First-principles data

LDA predicts that RbBaAs in P63/mmc has a mean electron mass of 0.14 electron masses. r2SCAN gives Ca2WS5 in No. 5 (remark: doubtful: two programs disagree under PBEsol) a mean electron mass of 1.77 electron masses. PBEsol gives RbInO2 in No. 166 a mean electron mass of 0.28 electron masses. PBEsol+D3 gives Sb3O4Br in No. 123 (remark: doubtful: the gap is so narrow that the bands may be inverted) a mean electron mass of 0.28 electron masses. r2SCAN predicts that BaCaBiF in P4/nmm has a mean electron mass of 0.70 electron masses. PBEsol predicts that KNaCu2Br4 in No. 23 has a mean electron mass of 0.61 electron masses. PBEsol gives Na2AuH5 in No. 107 a mean electron mass of 0.45 electron masses. r2SCAN gives Pt2P3N in No. 4 a mean electron mass of 0.47 electron masses.